formula	case	functional	remark	result
Si0.5Ge0.5(100)-(2×1):Cl (one Cl per dimer atom)	etch step (*Ge)GeCl3 + *Si-Cl → *Ge-*Si + GeCl4(g), where the two that stay were already bonded before the step (GeCl4 leaving, with a neighbour's Cl; once the site has reacted with 2 HCl), Ge center with initial d(Ge–Cl) = 2.15, 2.15, 2.16 Å and d(Ge–Ge) = 2.49 Å, breaking the 2.49 Å bond, cell area 1.22 nm²	r2SCAN+rVV10	includes the strain of a crowded layer; one random arrangement of the alloy	Ge-Cl distance at the transition state (a bond that the reaction forms) 2.45 Å; Si-Cl distance at the transition state (a bond that the reaction breaks) 2.21 Å; Ge-Ge distance at the transition state (a bond that the reaction breaks) 4.20 Å
Ge(111) surface with each topmost Ge atom bonded to one H atom	etch step (*Ge)2GeF2 + HCl(g) → (*Ge)GeClF2 + *GeH (HCl breaking the Ge-Ge back bond; once the site has reacted with 1 HF), 1.25 nm² slab model	r2SCAN+rVV10	-	Ge-Cl distance at the transition state (a bond that the reaction forms) 2.54 Å; Ge-H distance at the transition state (a bond that the reaction forms) 1.81 Å; Cl-H distance at the transition state (a bond that the reaction breaks) 1.64 Å; Ge-Ge distance at the transition state (a bond that the reaction breaks) 2.88 Å; lower bound on the transition state's imaginary frequency 773 cm-1